Simulation summary

Within harmonic transition-state theory on r²SCAN+rVV10//rev-vdW-DF2, the reaction Al(CH3CH(CH2)CH3)(CH2CHCH2)* → Al(CH3CH(CH2)CH3)* + CH2CHCH2* on Al/Ni-terminated NiAl(110) (remark: the same calculation in rev-vdW-DF2 missed its lab check on barriers; no saddle was found on the path) is found to have a log10 of the forward rate constant in s⁻¹ at 200 °C of 11.6, a log10 of the forward rate constant in s⁻¹ at 300 °C of 11.9, a log10 of the forward rate constant in s⁻¹ at 400 °C of 12.0 and a log10 k_b (s⁻¹ per site, unit coverages) at 300 °C of 11.5.
the reaction chain-C6* → CCCC* + C2* on Ir(111) (chain-C6: a chain of bare carbon atoms) was studied in harmonic transition-state theory on rev-vdW-DF2 (remark: this method missed its lab check on barriers), where its log10 of the forward rate constant in s⁻¹ at 200 °C equals -8.9, its log10 of the forward rate constant in s⁻¹ at 300 °C equals -5.2, its log10 of the forward rate constant in s⁻¹ at 400 °C equals -2.5 and its log10 k_b (s⁻¹ per site, unit coverages) at 300 °C equals 1.7.
the reaction CH3C(CH3)CHC(CH3)CH3* → Hdmpd* + H* on Ru(10-11) (Hdmpd: 2,4-dimethyl-1,3-pentadiene) was studied in harmonic transition-state theory on optB88-vdW//rev-vdW-DF2 (remark: the same calculation in rev-vdW-DF2 missed its lab check on barriers), where its log10 of the forward rate constant in s⁻¹ at 200 °C equals 12.6, its log10 of the forward rate constant in s⁻¹ at 300 °C equals 12.8, its log10 of the forward rate constant in s⁻¹ at 400 °C equals 12.9 and its log10 k_b (s⁻¹ per site, unit coverages) at 300 °C equals 5.4.
Within harmonic transition-state theory on rev-vdW-DF2, the reaction Mo(cyclo[CCHCHCHCHCH])* → Mo* + cyclo[CCHCHCHCHCH]* on Si-terminated hexagonal MoSi2(10-11) (remark: this method missed its lab check on barriers; the saddle has no imaginary mode on a rigid slab) is found to have a log10 of the forward rate constant in s⁻¹ at 200 °C of -5.7, a log10 of the forward rate constant in s⁻¹ at 300 °C of -2.2, a log10 of the forward rate constant in s⁻¹ at 400 °C of 0.2 and a log10 k_b (s⁻¹ per site, unit coverages) at 300 °C of 8.2.
COOH* → CO2* + H* on the Sc/Si-terminated ScSi(010) surface (lattice constants c < a < b) was studied in harmonic transition-state theory on RPBE//rev-vdW-DF2 (remark: the program warned about an electronic state), where its log10 of the forward rate constant in s⁻¹ at 200 °C equals 3.2, its log10 of the forward rate constant in s⁻¹ at 300 °C equals 4.9, its log10 of the forward rate constant in s⁻¹ at 400 °C equals 6.1 and its log10 k_b (s⁻¹ per site, unit coverages) at 300 °C equals -3.3.
Within harmonic transition-state theory on optB88-vdW//rev-vdW-DF2, the reaction CHCHO* → HCO* + CH* on Co(0001) (remark: the same calculation in rev-vdW-DF2 missed its lab check on barriers) is found to have a log10 of the forward rate constant in s⁻¹ at 200 °C of 5.7, a log10 of the forward rate constant in s⁻¹ at 300 °C of 7.0, a log10 of the forward rate constant in s⁻¹ at 400 °C of 7.9 and a log10 k_b (s⁻¹ per site, unit coverages) at 300 °C of 8.4.
SiBr3CH3* → SiBr2CH3* + Br* on Mo(110) was studied in harmonic transition-state theory on RPBE//rev-vdW-DF2 (remark: further bonds break past the saddle; the reactant is unbound in this method, so this means little), where its log10 of the forward rate constant in s⁻¹ at 200 °C equals 12.4, its log10 of the forward rate constant in s⁻¹ at 300 °C equals 12.5 and its log10 of the forward rate constant in s⁻¹ at 400 °C equals 12.6.
Within harmonic transition-state theory on RPBE//rev-vdW-DF2, the reaction CH2CHCHCH2* → CH2CHCCH2* + H* on Rh(211) is found to have a log10 of the forward rate constant in s⁻¹ at 200 °C of 1.6, a log10 of the forward rate constant in s⁻¹ at 300 °C of 3.5, a log10 of the forward rate constant in s⁻¹ at 400 °C of 4.9, a log10 k_b (s⁻¹ per site, unit coverages) at 300 °C of 10.5 and a log10 of the probability of reaction per surface impingement from the gas at 300 °C of -0.1.
the reaction Ni(iPr-dad)* → Ni* + iPr-dad* on Si-terminated NiSi2(111) (iPr-dad: 1,4-diisopropyl-1,4-diazabutadiene) was studied in harmonic transition-state theory on RPBE//rev-vdW-DF2 (remark: the saddle has no imaginary mode on a rigid slab; the barrier may be too low, as DFT didn't follow the whole path), where its log10 of the forward rate constant in s⁻¹ at 200 °C equals 7.9, its log10 of the forward rate constant in s⁻¹ at 300 °C equals 8.7, its log10 of the forward rate constant in s⁻¹ at 400 °C equals 9.3 and its log10 k_b (s⁻¹ per site, unit coverages) at 300 °C equals 3.2.
N(CH3)2* → CH3NCH2* + H* on Si-terminated C54-TiSi2(111) (8.8 preadsorbed Si/nm²) (surface cell area 1.36 nm²) was studied in harmonic transition-state theory on optB88-vdW//rev-vdW-DF2 (remark: the same calculation in rev-vdW-DF2 missed its lab check on clean surfaces' barriers), where its log10 of the forward rate constant in s⁻¹ at 200 °C equals -1.7, its log10 of the forward rate constant in s⁻¹ at 300 °C equals 0.7, its log10 of the forward rate constant in s⁻¹ at 400 °C equals 2.4 and its log10 k_b (s⁻¹ per site, unit coverages) at 300 °C equals 5.5.
the elementary step Al(C2H5)2* + TiI4* → Al(C2H5)2I* + TiI3* on Al-terminated Al3Ti(110) was studied in harmonic transition-state theory on optB88-vdW//rev-vdW-DF2 (remark: the same calculation in rev-vdW-DF2 missed its lab check on barriers; the saddle is only one stage's, and another may be higher; DFT didn't follow the whole path), where its lg(k_f/s⁻¹) at 200 °C, site-normalised, unit coverages equals 10.0, its lg(k_f/s⁻¹) at 300 °C, site-normalised, unit coverages equals 10.3, its lg(k_f/s⁻¹) at 400 °C, site-normalised, unit coverages equals 10.6 and its log10 k_b (s⁻¹ per site, unit coverages) at 300 °C equals 10.6.
Within harmonic transition-state theory on r²SCAN+rVV10//rev-vdW-DF2, the surface step CH3OH* + O* → CH3O* + OH* on the (110) face of tungsten (remark: the same calculation in rev-vdW-DF2 missed its lab check on barriers; a lower minimum lies just before the saddle) is found to have a lg(k_f/s⁻¹) at 200 °C, site-normalised, unit coverages of 10.3, a lg(k_f/s⁻¹) at 300 °C, site-normalised, unit coverages of 10.6 and a lg(k_f/s⁻¹) at 400 °C, site-normalised, unit coverages of 10.8.